{"compound": "monoclinic HfSiO4", "space_group": "No. 5", "method": "PBEsol+U", "electron effective mass m* [m_e]": 0.65}
{"compound": "Y2O3", "space_group": "P21/m", "system": "-0.75% biaxial strain in the (010) plane", "method": "r²SCAN", "electron effective mass m* [m_e]": 0.97}